NF3 on clean Si(100)-p(2×2) with buckled dimers, coverage 0.85 per nm², reacted: split into N (on Si) and 3 × F (on Si), 3 F-N bonds opened / ωB97M-V//r2SCAN+rVV10 (remark: the same calculation in r2SCAN+rVV10 missed its lab check; other products may be lower) / reactive adsorption energy relative to the gas-phase molecule (negative = exothermic): -13.91 eV
Si2H6 on clean Ge(100)-p(2×2) with buckled dimers, coverage 0.78 per nm², reacted: split into 2 × SiH3 (on Ge), 1 Si-Si bond opened / RPBE-D3//r2SCAN+rVV10 (remark: the same calculation in r2SCAN+rVV10 missed its lab check; other products may be lower) / reactive adsorption energy relative to the gas-phase molecule (negative = exothermic): -1.52 eV
H2Se adsorbed on the clean α-Al2O3(0001) surface, coverage 0.73 per nm², reacted: split into SeH (on Al) and H (on O), 1 Se-H bond opened / r2SCAN+rVV10 (remark: not checked against measurements; other products may be lower) / reactive adsorption energy relative to the gas-phase molecule (negative = exothermic): -1.68 eV
HfI4 adsorbed on the hydroxylated monoclinic HfO2 (-111) surface (2.3 terminal OH/nm² and 2.3 bridging OH/nm²), coverage 0.76 per nm², reacted: split into HfI3 (on Hf and O) and I (on Hf), 1 Hf-I bond opened / rev-vdW-DF2//r2SCAN+rVV10 (remark: not checked against measurements; other products may be lower) / reactive adsorption energy relative to the gas-phase molecule (negative = exothermic): -2.72 eV
acetic acid adsorbed on bare wurtzite ZnO(10-10), coverage 0.75 per nm², reacted: split into C2H3O2 (on Zn) and H (on O), 1 O-H bond opened / r2SCAN+rVV10 (remark: not checked against measurements) / reactive adsorption energy relative to the gas-phase molecule (negative = exothermic): -2.39 eV
H2S on amorphous InGaZnO4 with 6.9 OH/nm², coverage 0.86 per nm², reacted: split into SH (on Zn) and H (on O), 1 S-H bond opened / ωB97M-V//r2SCAN+rVV10 (remark: not checked against measurements; one small patch, and a learned potential made the glass; the surface is metastable, as it has a lower form; other products may be lower) / reactive adsorption energy relative to the gas-phase molecule (negative = exothermic): -1.11 eV
tBuCOOH adsorbed on amorphous SiO2 with 2.1 OSiMe3 and 2.1 OH per nm², coverage 0.69 per nm², reacted: C6H13O2 (with CH3 from the surface, on Si) / rev-vdW-DF2//r2SCAN+rVV10 (remark: not checked against measurements; one small patch, and a learned potential made the glass; the surface is metastable, as it has a lower form; other products may be lower) / reactive adsorption energy relative to the gas-phase molecule (negative = exothermic): -1.08 eV
HCl adsorbed on hydroxylated bixbyite Y2O3(111), with 3.1 bridging OH per nm², coverage 0.52 per nm², reacted: split into Cl (on Y) and H (on O), 1 Cl-H bond opened / rev-vdW-DF2//r2SCAN+rVV10 (remark: not checked against measurements; other products may be lower) / reactive adsorption energy relative to the gas-phase molecule (negative = exothermic): -2.59 eV